{"formula": "free-standing (110)-cut membrane of rutile-structured TiO₂ (P42/mnm) comprising 4 cationic layers", "case": "cell: 2×1, cell area: 38 Å², HF uptake: 2 per face per cell", "xc": "r²SCAN+rVV10", "remark": "not checked against measurements", "mean cation Bader charge in cation layer 1 (counted from the surface, mean of both faces) [e]": 2.36, "mean cation Bader charge in cation layer 2 (counted from the surface, mean of both faces) [e]": 2.36}
{"formula": "m-ZrO₂ (111) slab in vacuum (P21/c, 5 cation layers)", "case": "double-sided H₂O adsorption, 6 per side per 49 Å² cell", "xc": "r²SCAN+rVV10", "remark": "not checked against measurements", "mean cation Bader charge in cation layer 1 (counted from the surface, mean of both faces) [e]": 2.69, "mean cation Bader charge in cation layer 2 (counted from the surface, mean of both faces) [e]": 2.67, "mean cation Bader charge in cation layer 3 (counted from the surface, mean of both faces) [e]": 2.68}
{"formula": "m-HfO₂ (010) slab in vacuum (P21/c, 6 cation layers)", "case": "bare surfaces", "xc": "r²SCAN+rVV10", "remark": "not checked against measurements", "mean cation Bader charge in cation layer 1 (counted from the surface, mean of both faces) [e]": 2.61, "mean cation Bader charge in cation layer 2 (counted from the surface, mean of both faces) [e]": 2.64, "mean cation Bader charge in cation layer 3 (counted from the surface, mean of both faces) [e]": 2.65}
{"formula": "free-standing (110) slab of polar orthorhombic (Pca21) Hf₀.₅Zr₀.₅O₂ with 8 cation layers", "case": "polar axis c, Hf and Zr in alternate planes, with 1 × (3 O replaced by 2 N) on each face per 37 Å² cell", "xc": "r²SCAN+rVV10", "remark": "not checked against measurements", "mean cation Bader charge in cation layer 1 (counted from the face with the higher vacuum level) [e]": 2.46, "mean cation Bader charge in cation layer 2 (counted from the face with the higher vacuum level) [e]": 2.57, "mean cation Bader charge in cation layer 3 (counted from the face with the higher vacuum level) [e]": 2.66, "mean cation Bader charge in cation layer 4 (counted from the face with the higher vacuum level) [e]": 2.67, "mean cation Bader charge in cation layer 5 (counted from the face with the higher vacuum level) [e]": 2.67, "mean cation Bader charge in cation layer 6 (counted from the face with the higher vacuum level) [e]": 2.64}
{"formula": "unsupported (101̄0) nanosheet of 6 cation layers taken from the wurtzite polymorph of ZnO (P6_3mc)", "case": "2×1 cell, with 2 × (O replaced by 2 F) on each face per 34 Å² cell", "xc": "r²SCAN+rVV10", "remark": "not checked against measurements", "mean cation Bader charge in cation layer 1 (counted from the surface, mean of both faces) [e]": 1.36, "mean cation Bader charge in cation layer 2 (counted from the surface, mean of both faces) [e]": 1.28, "mean cation Bader charge in cation layer 3 (counted from the surface, mean of both faces) [e]": 1.27}
{"formula": "(100)-oriented freestanding β-Ga₂O₃ (C2/m) film 8 cation layers thick", "case": "12.2 x 3.0 x 5.8 Å reference cell for hkl, uncovered surfaces", "xc": "r²SCAN+rVV10", "remark": "not checked against measurements", "mean cation Bader charge in cation layer 1 (counted from the surface, mean of both faces) [e]": 1.92, "mean cation Bader charge in cation layer 2 (counted from the surface, mean of both faces) [e]": 1.96, "mean cation Bader charge in cation layer 3 (counted from the surface, mean of both faces) [e]": 1.95, "mean cation Bader charge in cation layer 4 (counted from the surface, mean of both faces) [e]": 1.96}